Relaxed structures from a DFT study of the reaction O-Nb(OEt)4* + H2O → O-Nb(OH)(OEt)3* + EtOH (co-reactant's ligand exchange; following O-H* + Nb(OEt)5 → O-Nb(OEt)4* + EtOH; the grafted Nb is bonded to one O and one OH of the surface) on α-cristobalite SiO2(101) with 4.9 single silanols per nm²

They can include metastable forms, forms that only their symmetry keeps from distorting, and reference structures, such as a clean host or a free molecule. Many lattices were held, and may come from another functional. Learned potentials proposed many of the starting structures, and made any amorphous part.

A slab (6 C, 31 H, 1 Nb, 68 O and 32 Si atoms), relaxed in r2SCAN+rVV10 with the first 40 atoms held:
138
Lattice="12.8567 0 0 -2.0524 12.6918 0 0 0 27.5" pbc="T T F"
H 7.08 2.814 6
H 3.353 5.987 6
H -0.375 9.16 6
H 8.755 12.333 6
H 1.73 0.184 6.474
H 10.859 3.357 6.474
H 7.132 6.53 6.474
H 3.405 9.703 6.474
O 5.86 1.102 7.332
O 2.133 4.275 7.332
O 11.262 7.448 7.332
O 7.535 10.621 7.332
Si 6.589 2.542 7.355
Si 2.862 5.715 7.355
Si -0.866 8.888 7.355
Si 8.264 12.061 7.355
Si 2.254 0.295 7.843
O 9.267 0.518 7.773
Si 11.383 3.467 7.843
O 5.539 3.691 7.773
Si 7.656 6.64 7.843
O 1.812 6.864 7.773
Si 3.929 9.813 7.843
O 10.941 10.037 7.773
O 0 2.816 7.898
O 9.129 5.989 7.898
O 5.402 9.162 7.898
O 1.675 12.335 7.898
Si 5.232 0.017 8.345
O 2.383 1.84 8.29
Si 1.505 3.19 8.345
O 11.512 5.013 8.29
Si 10.634 6.363 8.345
O 7.785 8.186 8.29
Si 6.907 9.536 8.345
O 4.058 11.358 8.29
O 7.806 2.577 8.414
O 4.078 5.75 8.414
O 0.351 8.923 8.414
O 9.481 12.096 8.414
Si 1.651 8.065 8.846
Si 9.107 1.719 8.853
O 10.407 2.677 8.864
Si 5.377 4.89 8.853
O 6.68 5.847 8.865
O 2.954 9.021 8.869
Si 10.781 11.239 8.85
O -0.773 12.194 8.865
O 5.253 0.681 9.814
O 1.534 3.847 9.814
O 10.633 6.997 9.832
O 6.915 10.164 9.833
O 5.172 4.303 10.343
O 1.451 7.471 10.336
O 10.591 10.663 10.347
O 8.944 1.13 10.351
O 0.087 2.177 11.222
O 1.798 11.681 11.214
Si 4.595 0.43 11.262
Si 0.868 3.596 11.256
O 9.192 5.37 11.305
Si 9.99 6.779 11.296
O 5.505 8.501 11.305
Si 6.29 9.915 11.297
O 3.562 1.613 11.622
O -0.157 4.797 11.592
O 8.996 8.003 11.65
O 5.261 11.117 11.654
Si 9.437 1.364 11.878
Si 5.669 4.497 11.873
Si 1.949 7.659 11.859
Si -1.747 10.886 11.866
O 7.136 3.858 12.083
O 3.423 7.054 12.096
O -0.275 10.256 12.074
O 10.905 0.753 12.15
O 9.541 2.932 12.234
O 5.808 6.059 12.249
O -1.611 12.453 12.23
O 2.072 9.23 12.252
Si 1.268 10.644 12.344
O 5.786 0.469 12.36
Si 12.458 1.133 12.37
O 2.028 3.619 12.378
Si 8.663 4.281 12.39
O 11.176 6.791 12.398
Si 4.97 7.427 12.408
O 7.464 9.97 12.407
Si 5.044 12.307 12.727
O 8.384 0.579 12.832
Si 3.333 2.744 12.772
O 4.625 3.722 12.837
Si -0.375 5.908 12.752
O 0.908 6.898 12.835
Si 8.803 9.138 12.798
O 10.076 10.134 12.851
O -0.141 1.807 13.832
O 1.585 11.275 13.786
O 8.773 4.878 13.893
O 5.241 8.011 13.892
H 0.783 1.793 14.135
H 2.735 9.184 14.09
O 2.952 2.072 14.189
H 9.655 5.096 14.22
O -0.696 5.188 14.174
O 4.721 11.621 14.198
H -0.379 4.285 14.297
O 8.654 8.51 14.282
H 5.064 10.721 14.293
H 4.516 8.473 14.387
H 6.267 2.451 14.539
H 7.851 8.004 14.452
H 3.571 1.417 14.607
H 0.069 8.915 14.778
O 3.235 9.432 14.883
H -0.596 11.288 15.241
H 7.324 1.269 15.338
H 11.27 8.999 15.394
O 4.668 0.505 15.461
C 6.565 2.037 15.506
Nb 2.586 11.242 15.485
C -0.537 9.165 15.654
H 6.023 9.665 16.006
H 7.018 2.843 16.09
C -0.332 10.606 16.06
C 5.37 1.474 16.244
O 1.03 10.848 16.427
H 4.654 2.271 16.479
H -0.264 8.487 16.466
H -0.942 10.862 16.933
O 3.835 11.141 16.872
C 5.748 9.668 17.064
H 5.675 1.005 17.189
H 5.076 8.828 17.246
H 5.728 11.83 17.2
C 5.098 10.974 17.474
H 6.664 9.518 17.641
H 4.944 11.002 18.56

A slab (6 C, 31 H, 1 Nb, 68 O and 32 Si atoms), relaxed in r2SCAN+rVV10 with the first 40 atoms held:
138
Lattice="12.8567 0 0 -2.0524 12.6918 0 0 0 27.5" pbc="T T F"
H 7.08 2.814 6
H 3.353 5.987 6
H -0.375 9.16 6
H 8.755 12.333 6
H 1.73 0.184 6.474
H 10.859 3.357 6.474
H 7.132 6.53 6.474
H 3.405 9.703 6.474
O 5.86 1.102 7.332
O 2.133 4.275 7.332
O 11.262 7.448 7.332
O 7.535 10.621 7.332
Si 6.589 2.542 7.355
Si 2.862 5.715 7.355
Si -0.866 8.888 7.355
Si 8.264 12.061 7.355
Si 2.254 0.295 7.843
O 9.267 0.518 7.773
Si 11.383 3.467 7.843
O 5.539 3.691 7.773
Si 7.656 6.64 7.843
O 1.812 6.864 7.773
Si 3.929 9.813 7.843
O 10.941 10.037 7.773
O 0 2.816 7.898
O 9.129 5.989 7.898
O 5.402 9.162 7.898
O 1.675 12.335 7.898
Si 5.232 0.017 8.345
O 2.383 1.84 8.29
Si 1.505 3.19 8.345
O 11.512 5.013 8.29
Si 10.634 6.363 8.345
O 7.785 8.186 8.29
Si 6.907 9.536 8.345
O 4.058 11.358 8.29
O 7.806 2.577 8.414
O 4.078 5.75 8.414
O 0.351 8.923 8.414
O 9.481 12.096 8.414
Si 1.651 8.065 8.846
Si 10.781 11.239 8.85
Si 9.107 1.719 8.853
O 10.407 2.677 8.864
Si 5.377 4.891 8.853
O 6.68 5.847 8.865
O 2.954 9.021 8.869
O -0.773 12.194 8.865
O 5.251 0.682 9.814
O 1.535 3.844 9.817
O 10.633 6.996 9.832
O 6.917 10.164 9.833
O 5.174 4.306 10.344
O 1.451 7.471 10.336
O 10.591 10.662 10.346
O 8.942 1.128 10.35
O 0.088 2.172 11.223
O 1.803 11.677 11.213
Si 4.596 0.427 11.263
Si 0.87 3.591 11.259
O 9.202 5.363 11.307
Si 9.993 6.776 11.298
O 5.51 8.496 11.303
Si 6.292 9.911 11.296
O 3.562 1.607 11.629
O -0.154 4.793 11.596
O 8.997 7.997 11.653
O 5.258 11.11 11.65
Si 9.438 1.357 11.878
Si 5.673 4.498 11.874
Si 1.952 7.656 11.859
Si -1.744 10.882 11.864
O 10.907 0.745 12.144
O 7.14 3.859 12.081
O 3.426 7.049 12.092
O -0.272 10.251 12.068
O 9.54 2.923 12.239
O -1.608 12.448 12.23
O 5.811 6.059 12.257
O 2.077 9.225 12.254
Si 1.271 10.638 12.341
O 5.79 0.469 12.357
Si 12.458 1.127 12.369
O 2.029 3.611 12.383
Si 8.667 4.276 12.392
O 11.182 6.791 12.396
Si 4.971 7.427 12.408
O 7.467 9.968 12.404
Si 5.043 12.298 12.725
O 8.387 0.565 12.831
Si 3.338 2.742 12.776
O 4.629 3.721 12.836
Si -0.372 5.906 12.754
O 0.913 6.894 12.836
Si 8.805 9.135 12.798
O 10.079 10.129 12.849
O -0.148 1.799 13.833
O 1.583 11.272 13.783
O 8.776 4.874 13.895
O 5.235 8.021 13.89
H 0.773 1.783 14.143
H 2.736 9.191 14.118
O 2.967 2.079 14.201
H 9.658 5.092 14.223
O -0.697 5.191 14.177
O 4.708 11.612 14.191
H -0.376 4.29 14.306
O 8.656 8.511 14.283
H 5.022 10.701 14.281
H 4.509 8.477 14.387
H 6.255 2.461 14.516
H 7.847 8.015 14.458
H 3.593 1.442 14.631
H 0.045 8.918 14.796
O 3.235 9.448 14.909
H -0.625 11.302 15.197
H 7.357 1.283 15.264
H 11.235 9.021 15.382
O 4.701 0.515 15.51
C 6.602 2.046 15.466
Nb 2.561 11.265 15.493
C -0.576 9.189 15.656
H 7.078 2.854 16.029
C -0.372 10.639 16.034
C 5.449 1.476 16.262
H 6.368 11.703 16.315
O 0.986 10.886 16.411
H 4.747 2.27 16.547
H -0.319 8.529 16.488
H 5.153 9.537 16.742
H -0.991 10.915 16.893
O 3.8 11.055 16.885
H 5.805 0.99 17.18
C 6.155 11.371 17.333
C 4.97 10.427 17.361
H 7.041 10.864 17.724
H 5.961 12.252 17.949
H 4.769 10.083 18.382

A slab (6 C, 31 H, 1 Nb, 68 O and 32 Si atoms), relaxed in r2SCAN+rVV10 with the first 40 atoms held:
138
Lattice="12.8567 0 0 -2.0524 12.6918 0 0 0 27.5" pbc="T T F"
H 7.08 2.814 6
H 3.353 5.987 6
H -0.375 9.16 6
H 8.755 12.333 6
H 1.73 0.184 6.474
H 10.859 3.357 6.474
H 7.132 6.53 6.474
H 3.405 9.703 6.474
O 5.86 1.102 7.332
O 2.133 4.275 7.332
O 11.262 7.448 7.332
O 7.535 10.621 7.332
Si 6.589 2.542 7.355
Si 2.862 5.715 7.355
Si -0.866 8.888 7.355
Si 8.264 12.061 7.355
Si 2.254 0.295 7.843
O 9.267 0.518 7.773
Si 11.383 3.467 7.843
O 5.539 3.691 7.773
Si 7.656 6.64 7.843
O 1.812 6.864 7.773
Si 3.929 9.813 7.843
O 10.941 10.037 7.773
O 0 2.816 7.898
O 9.129 5.989 7.898
O 5.402 9.162 7.898
O 1.675 12.335 7.898
Si 5.232 0.017 8.345
O 2.383 1.84 8.29
Si 1.505 3.19 8.345
O 11.512 5.013 8.29
Si 10.634 6.363 8.345
O 7.785 8.186 8.29
Si 6.907 9.536 8.345
O 4.058 11.358 8.29
O 7.806 2.577 8.414
O 4.078 5.75 8.414
O 0.351 8.923 8.414
O 9.481 12.096 8.414
Si 1.651 8.065 8.846
Si 10.781 11.239 8.849
Si 9.107 1.719 8.853
O 10.407 2.677 8.865
Si 5.377 4.891 8.853
O 6.68 5.847 8.866
O 2.953 9.021 8.869
O -0.772 12.193 8.866
O 5.252 0.683 9.813
O 1.534 3.844 9.817
O 10.635 6.995 9.832
O 6.916 10.164 9.833
O 5.173 4.307 10.345
O 1.45 7.472 10.336
O 10.589 10.661 10.345
O 8.944 1.129 10.352
O 0.089 2.171 11.224
O 1.805 11.676 11.211
Si 4.598 0.427 11.263
Si 0.87 3.59 11.259
O 9.201 5.36 11.305
Si 9.993 6.773 11.297
O 5.511 8.493 11.303
Si 6.293 9.909 11.297
O 3.564 1.606 11.631
O -0.155 4.79 11.597
O 8.996 7.994 11.65
O 5.259 11.106 11.657
Si 9.438 1.356 11.88
Si 5.672 4.498 11.875
Si 1.951 7.655 11.859
Si -1.744 10.88 11.862
O 10.908 0.746 12.148
O 7.138 3.857 12.081
O 3.425 7.048 12.091
O -0.272 10.25 12.062
O 9.539 2.922 12.243
O -1.608 12.446 12.23
O 5.81 6.058 12.26
O 2.077 9.225 12.254
Si 1.27 10.638 12.336
O 5.792 0.467 12.357
Si 12.46 1.126 12.371
O 2.029 3.611 12.383
Si 8.665 4.276 12.391
O 11.18 6.788 12.398
Si 4.969 7.426 12.408
O 7.469 9.964 12.405
Si 5.045 12.297 12.729
O 8.388 0.564 12.833
Si 3.337 2.741 12.777
O 4.628 3.721 12.837
Si -0.372 5.905 12.755
O 0.911 6.894 12.835
Si 8.807 9.132 12.796
O 10.081 10.125 12.848
O -0.142 1.795 13.835
O 1.577 11.274 13.779
O 8.774 4.878 13.893
O 5.231 8.021 13.89
H 0.781 1.784 14.14
H 2.739 9.204 14.101
O 2.963 2.079 14.201
H 9.657 5.088 14.223
O -0.695 5.191 14.179
O 4.71 11.615 14.198
H -0.37 4.293 14.31
O 8.664 8.504 14.281
H 5.003 10.696 14.281
H 4.503 8.473 14.388
H 6.211 2.491 14.517
H 7.866 7.992 14.454
H 3.587 1.441 14.633
H 0.059 8.939 14.745
O 3.229 9.454 14.9
H 7.332 1.31 15.227
H -0.647 11.299 15.209
H 11.254 8.993 15.347
O 4.688 0.515 15.51
C 6.575 2.064 15.455
Nb 2.548 11.265 15.492
C -0.559 9.176 15.616
H 7.057 2.865 16.022
C -0.381 10.62 16.029
C 5.44 1.474 16.261
H -0.281 8.501 16.428
O 0.973 10.882 16.411
H 6.275 12.006 16.46
H 4.736 2.259 16.565
H 5.283 9.691 16.589
H -1.004 10.864 16.895
O 3.794 11.058 16.878
H 5.814 0.983 17.167
C 5.007 10.478 17.305
C 6.1 11.52 17.422
H 7.031 11.048 17.745
H 5.827 12.283 18.155
H 4.822 9.993 18.27

A slab (6 C, 31 H, 1 Nb, 68 O and 32 Si atoms), relaxed in r2SCAN+rVV10 with the first 40 atoms held:
138
Lattice="12.8567 0 0 -2.0524 12.6918 0 0 0 27.5" pbc="T T F"
H 7.08 2.814 6
H 3.353 5.987 6
H -0.375 9.16 6
H 8.755 12.333 6
H 1.73 0.184 6.474
H 10.859 3.357 6.474
H 7.132 6.53 6.474
H 3.405 9.703 6.474
O 5.86 1.102 7.332
O 2.133 4.275 7.332
O 11.262 7.448 7.332
O 7.535 10.621 7.332
Si 6.589 2.542 7.355
Si 2.862 5.715 7.355
Si -0.866 8.888 7.355
Si 8.264 12.061 7.355
Si 2.254 0.294 7.843
O 9.266 0.518 7.774
Si 11.383 3.467 7.843
O 5.539 3.691 7.774
Si 7.656 6.64 7.843
O 1.812 6.864 7.774
Si 3.929 9.813 7.843
O 10.942 10.037 7.774
O 0 2.816 7.898
O 9.129 5.989 7.898
O 5.402 9.162 7.898
O 1.675 12.335 7.898
Si 5.232 0.017 8.345
O 2.383 1.84 8.29
Si 1.505 3.19 8.345
O 11.512 5.013 8.29
Si 10.634 6.363 8.345
O 7.785 8.186 8.29
Si 6.907 9.536 8.345
O 4.058 11.358 8.29
O 7.806 2.577 8.414
O 4.078 5.75 8.414
O 0.351 8.923 8.414
O 9.48 12.096 8.414
Si 1.651 8.065 8.846
Si 10.781 11.239 8.85
Si 9.107 1.719 8.854
O 10.408 2.677 8.866
Si 5.377 4.891 8.854
O 6.68 5.847 8.866
O 2.954 9.021 8.869
O -0.773 12.194 8.866
O 5.252 0.68 9.815
O 1.535 3.843 9.817
O 10.633 6.995 9.833
O 6.921 10.164 9.833
O 5.173 4.312 10.348
O 1.447 7.472 10.335
O 10.591 10.661 10.345
O 8.941 1.128 10.352
O 0.088 2.17 11.223
O 1.803 11.674 11.213
Si 4.599 0.424 11.264
Si 0.87 3.588 11.259
O 9.205 5.357 11.307
Si 9.994 6.771 11.298
O 5.515 8.488 11.296
Si 6.294 9.905 11.294
O 3.567 1.604 11.633
O -0.153 4.79 11.599
O 5.257 11.102 11.647
O 8.994 7.99 11.654
Si 9.436 1.351 11.881
Si 5.671 4.501 11.879
Si 1.95 7.654 11.858
Si -1.744 10.879 11.863
O 10.906 0.743 12.146
O 7.138 3.861 12.085
O 3.424 7.046 12.085
O -0.272 10.248 12.067
O 9.534 2.916 12.247
O -1.608 12.445 12.232
O 5.808 6.06 12.272
O 2.076 9.223 12.256
Si 1.271 10.635 12.34
O 5.792 0.46 12.359
Si 12.458 1.124 12.369
O 2.029 3.606 12.384
Si 8.667 4.274 12.394
O 11.182 6.789 12.396
Si 4.966 7.43 12.407
O 7.466 9.962 12.405
Si 5.044 12.287 12.725
O 8.388 0.553 12.831
Si 3.339 2.739 12.778
O 4.628 3.72 12.839
Si -0.372 5.905 12.756
O 0.913 6.893 12.837
Si 8.805 9.131 12.797
O 10.079 10.125 12.846
O -0.147 1.794 13.834
O 1.581 11.271 13.782
O 8.778 4.876 13.896
O 5.218 8.042 13.883
H 0.775 1.78 14.141
H 2.701 9.174 14.141
O 2.968 2.076 14.203
H 9.662 5.087 14.224
O -0.7 5.192 14.179
O 4.709 11.592 14.187
H -0.364 4.299 14.319
O 8.662 8.51 14.284
H 5.028 10.681 14.271
H 4.483 8.481 14.384
H 6.289 2.45 14.51
H 7.863 7.999 14.459
H 3.597 1.442 14.63
H -0.055 9.003 14.784
O 3.209 9.437 14.924
H -0.625 11.401 15.217
H 7.378 1.266 15.265
H 11.155 9.148 15.411
O 4.717 0.516 15.496
C 6.627 2.034 15.462
Nb 2.558 11.267 15.492
C -0.646 9.284 15.661
H 7.106 2.84 16.026
C -0.389 10.723 16.047
C 5.466 1.473 16.252
H 6.345 11.762 16.338
O 0.979 10.92 16.416
H 4.767 2.272 16.53
H -0.388 8.609 16.48
H 5.171 9.558 16.705
H -0.992 11.014 16.913
O 3.797 11.055 16.883
H 5.813 0.988 17.172
C 4.974 10.429 17.346
C 6.145 11.39 17.346
H 7.041 10.884 17.712
H 5.942 12.245 17.995
H 4.774 10.055 18.357

A slab (6 C, 31 H, 1 Nb, 68 O and 32 Si atoms), relaxed in r2SCAN+rVV10 with the first 40 atoms held:
138
Lattice="12.8567 0 0 -2.0524 12.6918 0 0 0 27.5" pbc="T T F"
H 7.08 2.814 6
H 3.353 5.987 6
H -0.375 9.16 6
H 8.755 12.333 6
H 1.73 0.184 6.474
H 10.859 3.357 6.474
H 7.132 6.53 6.474
H 3.405 9.703 6.474
O 5.86 1.102 7.332
O 2.133 4.275 7.332
O 11.262 7.448 7.332
O 7.535 10.621 7.332
Si 6.589 2.542 7.355
Si 2.862 5.715 7.355
Si -0.866 8.888 7.355
Si 8.264 12.061 7.355
Si 2.254 0.295 7.843
O 9.267 0.518 7.773
Si 11.383 3.467 7.843
O 5.539 3.691 7.773
Si 7.656 6.64 7.843
O 1.812 6.864 7.773
Si 3.929 9.813 7.843
O 10.941 10.037 7.773
O 0 2.816 7.898
O 9.129 5.989 7.898
O 5.402 9.162 7.898
O 1.675 12.335 7.898
Si 5.232 0.017 8.345
O 2.383 1.84 8.29
Si 1.505 3.19 8.345
O 11.512 5.013 8.29
Si 10.634 6.363 8.345
O 7.785 8.186 8.29
Si 6.907 9.536 8.345
O 4.058 11.358 8.29
O 7.806 2.577 8.414
O 4.078 5.75 8.414
O 0.351 8.923 8.414
O 9.481 12.096 8.414
Si 9.103 1.719 8.846
Si 5.381 4.894 8.849
Si 10.777 11.24 8.846
O 10.409 2.671 8.867
O 6.681 5.853 8.864
Si 1.65 8.064 8.853
O 2.953 9.021 8.867
O -0.771 12.188 8.87
O 1.568 3.814 9.831
O 10.663 7.008 9.824
O 6.953 10.186 9.817
O 5.22 0.609 9.854
O 8.88 1.13 10.332
O 5.213 4.319 10.345
O 1.46 7.472 10.346
O 10.534 10.678 10.341
O 0.176 2.103 11.241
O 5.499 8.525 11.232
Si 0.947 3.529 11.289
O 9.293 5.307 11.262
Si 10.048 6.736 11.289
Si 6.318 9.921 11.268
Si 4.651 0.396 11.354
O 1.832 11.664 11.434
O -0.11 4.707 11.623
O 5.303 11.119 11.635
O 3.645 1.598 11.738
O 9.02 7.922 11.666
Si 9.461 1.321 11.829
Si 11.103 10.818 11.844
O 10.929 0.657 11.933
Si 5.748 4.534 11.86
Si 1.987 7.632 11.869
O -0.288 10.158 11.933
O 3.471 7.02 12.046
O 7.21 3.88 12.06
O 9.61 2.878 12.218
O 5.889 6.103 12.233
Si 12.436 1.065 12.331
Si 5.005 7.444 12.337
O 2.093 9.186 12.297
O -1.601 12.377 12.299
O 5.878 0.441 12.413
O 2.096 3.562 12.419
Si 8.751 4.242 12.364
O 11.245 6.748 12.379
O 7.489 9.915 12.377
Si 1.213 10.538 12.421
O 8.466 0.552 12.846
O 4.7 3.811 12.837
Si -0.321 5.846 12.751
O 0.968 6.823 12.837
Si 8.809 9.073 12.789
Si 5.135 12.26 12.765
Si 3.459 2.779 12.85
O 10.097 10.052 12.852
O 12.53 1.749 13.802
O 5.27 8.048 13.83
O 8.899 4.855 13.858
O 1.197 11.042 13.942
H -0.486 12.643 13.899
H 5.094 8.985 13.985
H 9.799 5.005 14.179
O -0.665 5.142 14.181
O 4.957 11.441 14.165
H -0.373 4.227 14.283
O 8.624 8.456 14.275
H 0.272 1.298 14.434
O 3.37 2.224 14.353
H 7.82 7.941 14.414
H 2.728 1.497 14.548
H -1.302 8.14 14.695
O 1.694 0.223 14.822
H 3.145 9.592 14.803
H 4.831 11.944 14.974
H 1.666 7.655 15.247
H 3.344 7.216 15.592
C 11.447 8.029 15.777
C 2.927 9.302 15.838
Nb 0.538 11.338 15.771
C 2.512 7.85 15.91
H 10.713 7.241 15.957
H 9.986 9.6 15.988
O -1.002 10.391 16.071
H -0.453 7.721 16.204
O 1.903 10.157 16.309
C 10.965 9.322 16.385
H 3.824 9.485 16.444
H 2.531 1.887 16.739
H 2.233 7.576 16.931
O 0.801 12.591 17.143
H 0.316 0.801 17.215
H 10.904 9.263 17.477
C 2.407 1.181 17.567
C 0.969 1.12 18.031
H 3.072 1.496 18.379
H 0.641 2.107 18.369
H 0.859 0.418 18.861
